an isolated pair of neutral Cd and Hg atoms, lowest electronic state found, spin-unrestricted by scalar-relativistic r2SCAN -> net number of unpaired electrons at 0.9 Å 2, net number of unpaired electrons at 1 Å 2, net number of unpaired electrons at 1.1 Å 2, net number of unpaired electrons at 1.2 Å 2, net number of unpaired electrons at 1.3 Å 2, net number of unpaired electrons at 1.4 Å 2
Cr–Y pair (neutral atoms, isolated), lowest electronic state found, spin-unrestricted by scalar-relativistic r2SCAN (remark: spin-contaminated, so the true ground state's may differ) -> net number of unpaired electrons at 2 Å 3, net number of unpaired electrons at 2.2 Å 3
He–Se pair (neutral atoms, isolated), lowest electronic state found, spin-unrestricted by scalar-relativistic r2SCAN -> net number of unpaired electrons at 1.3 Å 0.00, net number of unpaired electrons at 1.4 Å 0.00, net number of unpaired electrons at 1.5 Å 0.00, net number of unpaired electrons at 1.6 Å 0.00, net number of unpaired electrons at 1.8 Å 2, net number of unpaired electrons at 2 Å 2
P–Pb pair (neutral atoms, isolated), lowest electronic state found, spin-unrestricted by scalar-relativistic LDA (remark: unlike r2SCAN's) -> net number of unpaired electrons at 0.45 Å 1, net number of unpaired electrons at 0.5 Å 1
Mg–Cr pair (neutral atoms, isolated), lowest electronic state found, spin-unrestricted by scalar-relativistic r2SCAN -> net number of unpaired electrons at 0.45 Å 2, net number of unpaired electrons at 0.5 Å 2, net number of unpaired electrons at 0.6 Å 2, net number of unpaired electrons at 0.7 Å 2, net number of unpaired electrons at 0.8 Å 2, net number of unpaired electrons at 0.9 Å 2
N–Lu pair (neutral atoms, isolated), lowest electronic state found, spin-unrestricted by scalar-relativistic Hartree-Fock (remark: unlike r2SCAN's) -> net number of unpaired electrons at 0.2 Å 2, net number of unpaired electrons at 0.25 Å 2, net number of unpaired electrons at 0.3 Å 2, net number of unpaired electrons at 0.35 Å 2, net number of unpaired electrons at 0.4 Å 2, net number of unpaired electrons at 0.45 Å 2
Na–Ba pair (neutral atoms, isolated), lowest electronic state found, spin-unrestricted by scalar-relativistic r2SCAN -> net number of unpaired electrons at 0.5 Å 5, net number of unpaired electrons at 0.6 Å 1, net number of unpaired electrons at 0.7 Å 1, net number of unpaired electrons at 0.8 Å 1, net number of unpaired electrons at 0.9 Å 3, net number of unpaired electrons at 1 Å 1
Mn–Mn pair (neutral atoms, isolated), lowest electronic state found, spin-unrestricted by scalar-relativistic r2SCAN -> net number of unpaired electrons at 1.4 Å 2, net number of unpaired electrons at 1.5 Å 2, net number of unpaired electrons at 2.2 Å 10
Zn–Hf pair (neutral atoms, isolated), lowest electronic state found, spin-unrestricted by scalar-relativistic CCSD(T) (remark: less sure, as one determinant describes the pair poorly; unlike r2SCAN's) -> net number of unpaired electrons at 1.8 Å 2, net number of unpaired electrons at 2 Å 2
an isolated pair of neutral K and Pt atoms, lowest electronic state found, spin-unrestricted by scalar-relativistic r2SCAN -> net number of unpaired electrons at 0.3 Å 1, net number of unpaired electrons at 0.35 Å 1, net number of unpaired electrons at 0.4 Å 1, net number of unpaired electrons at 0.45 Å 1, net number of unpaired electrons at 0.5 Å 1, net number of unpaired electrons at 0.6 Å 1
Cr–Re pair (neutral atoms, isolated), lowest electronic state found, spin-unrestricted by scalar-relativistic r2SCAN -> net number of unpaired electrons at 1.3 Å 1, net number of unpaired electrons at 1.4 Å 1, net number of unpaired electrons at 1.5 Å 1, net number of unpaired electrons at 1.6 Å 1
an isolated pair of neutral Ar and Tl atoms, lowest electronic state found, spin-unrestricted by scalar-relativistic r2SCAN -> net number of unpaired electrons at 0.3 Å 1, net number of unpaired electrons at 0.35 Å 1, net number of unpaired electrons at 0.4 Å 1, net number of unpaired electrons at 0.45 Å 1, net number of unpaired electrons at 0.5 Å 3, net number of unpaired electrons at 0.6 Å 3
an isolated pair of neutral Br and Ta atoms, lowest electronic state found, spin-unrestricted by scalar-relativistic r2SCAN -> net number of unpaired electrons at 2.2 Å 4
an isolated pair of neutral Zn and Nb atoms, lowest electronic state found, spin-unrestricted by scalar-relativistic ωB97M-V (remark: unlike r2SCAN's) -> net number of unpaired electrons at 1.4 Å 3, net number of unpaired electrons at 1.5 Å 3
Br–Tc pair (neutral atoms, isolated), lowest electronic state found, spin-unrestricted by scalar-relativistic Hartree-Fock (remark: unlike r2SCAN's) -> net number of unpaired electrons at 1.2 Å 4, net number of unpaired electrons at 1.3 Å 4, net number of unpaired electrons at 1.4 Å 4, net number of unpaired electrons at 1.5 Å 4, net number of unpaired electrons at 2 Å 6, net number of unpaired electrons at 2.2 Å 6
an isolated pair of neutral Mg and Pd atoms, lowest electronic state found, spin-unrestricted by scalar-relativistic r2SCAN -> net number of unpaired electrons at 1.3 Å 0.00, net number of unpaired electrons at 1.4 Å 0.00, net number of unpaired electrons at 1.5 Å 0.00, net number of unpaired electrons at 1.6 Å 0.00, net number of unpaired electrons at 1.8 Å 0.00, net number of unpaired electrons at 2 Å 0.00
Ne–W pair (neutral atoms, isolated), lowest electronic state found, spin-unrestricted by scalar-relativistic r2SCAN -> net number of unpaired electrons at 0.25 Å 2, net number of unpaired electrons at 0.3 Å 2, net number of unpaired electrons at 0.35 Å 2, net number of unpaired electrons at 0.4 Å 2, net number of unpaired electrons at 0.45 Å 2, net number of unpaired electrons at 0.5 Å 2
Cd–Te pair (neutral atoms, isolated), lowest electronic state found, spin-unrestricted by scalar-relativistic r2SCAN -> net number of unpaired electrons at 1.5 Å 0.00, net number of unpaired electrons at 1.6 Å 0.00, net number of unpaired electrons at 1.8 Å 0.00, net number of unpaired electrons at 2 Å 0.00, net number of unpaired electrons at 2.2 Å 0.00, net number of unpaired electrons at 2.4 Å 0.00
Na–Te pair (neutral atoms, isolated), lowest electronic state found, spin-unrestricted by scalar-relativistic r2SCAN -> net number of unpaired electrons at 0.7 Å 1, net number of unpaired electrons at 0.8 Å 1, net number of unpaired electrons at 0.9 Å 1, net number of unpaired electrons at 1 Å 1, net number of unpaired electrons at 1.1 Å 1, net number of unpaired electrons at 1.2 Å 1
F–Ta pair (neutral atoms, isolated), lowest electronic state found, spin-unrestricted by scalar-relativistic r2SCAN -> net number of unpaired electrons at 0.2 Å 0.00, net number of unpaired electrons at 0.25 Å 0.00, net number of unpaired electrons at 0.3 Å 0.00, net number of unpaired electrons at 0.35 Å 0.00, net number of unpaired electrons at 0.4 Å 0.00, net number of unpaired electrons at 0.45 Å 0.00
an isolated pair of neutral W and Hg atoms, lowest electronic state found, spin-unrestricted by scalar-relativistic ωB97M-V (remark: unlike r2SCAN's) -> net number of unpaired electrons at 0.8 Å 2, net number of unpaired electrons at 2 Å 4
Ni–Mo pair (neutral atoms, isolated), lowest electronic state found, spin-unrestricted by scalar-relativistic PBE0 (remark: unlike r2SCAN's) -> net number of unpaired electrons at 2.2 Å 6
an isolated pair of neutral Br and Y atoms, lowest electronic state found, spin-unrestricted by scalar-relativistic PBE0 (remark: unlike r2SCAN's) -> net number of unpaired electrons at 1 Å 0.00, net number of unpaired electrons at 1.4 Å 0.00
O–Ta pair (neutral atoms, isolated), lowest electronic state found, spin-unrestricted by scalar-relativistic r2SCAN -> net number of unpaired electrons at 0.5 Å 1, net number of unpaired electrons at 0.6 Å 1, net number of unpaired electrons at 0.7 Å 1, net number of unpaired electrons at 0.9 Å 3, net number of unpaired electrons at 1 Å 3